DFT results

Within vdW-DF3-opt2, Ca5N2SeS in Cm is found to have a mixing energy relative to Ca5N2Se2 and Ca5N2S2 in the C2/m structure of 2.538 meV atom⁻¹.